{"formula": "B2 AlIr", "case": "-0.75% uniaxial deformation along [001]", "xc": "HSE06", "theoretical band gap [eV]": 0.0}
{"formula": "OsCsF6", "sg": "R-3m, No. 166", "case": "uniaxial strain ∥ [1-100]: +1%, transverse dimensions constant", "xc": "PBEsol", "magnetic moment [μB/atom]": 0.4}
{"formula": "InMn4BaO7", "sg": "F-43m, No. 216", "xc": "PBEsol", "DOS near E_F (about ±0.4 eV) [states/eV per atom]": 0.322, "spin polarization P close to the Fermi level [%]": 86.06, "largest local magnetic moment (spin contribution) [Bohr magnetons]": 3.288}
{"formula": "Ga3In2As3Sb2", "sg": "R3m, No. 160", "case": "+0.75% uniaxial deformation along [0001]", "xc": "r2SCAN", "average lateral strain [%]": -0.160}
{"formula": "BeCd4S5", "sg": "I-4m2, No. 119", "xc": "PET-MAD-S 1.6+D3(BJ) (machine-learned potential)", "bulk modulus B_0 [GPa]": 68}
{"formula": "Mn5Si3", "sg": "P63/mcm", "xc": "PBEsol", "remark": "doubtful: the average over energy may be far from the value at the Fermi level itself, and can even change the other way", "DOS near E_F (about ±0.4 eV) [states/eV per atom]": 1.181}
{"formula": "Cu2K4AsSb", "sg": "Amm2, No. 38", "case": "uniaxial strain ∥ [100]: -3%, transverse dimensions constant", "xc": "DD-RSH-CAM", "theoretical minimum direct energy gap [eV]": 2.307}
{"formula": "GeSnS2Te2", "sg": "P-3m1, No. 164", "xc": "LDA", "remark": "doubtful: it includes the strain energy of another functional's geometry", "E_f [eV atom⁻¹]": -0.1}
{"formula": "Mg3CuZn2CdSi2", "sg": "Amm2", "xc": "PET-MAD-S 1.6 (machine-learned potential)", "cell volume per atom [Å³/atom]": 17}
{"formula": "WNi8", "sg": "I4/mmm", "xc": "BEEF-vdW", "cell volume per atom [Å³/atom]": 11}
{"formula": "SnAuAgO2", "sg": "C2/c, No. 15", "xc": "PBE0", "theoretical band gap [eV]": 2.1}
{"formula": "In2AuNi3", "sg": "P6/mmm, No. 191", "case": "ε_biax = -1.6% in the (0001) plane", "xc": "LDA", "DOS near E_F (about ±0.2 eV) [states/eV per atom]": 0.763, "E_strained − E_unstrained [meV atom⁻¹]": 8.155, "average in-plane stress (tensile positive) [GPa]": -5.265}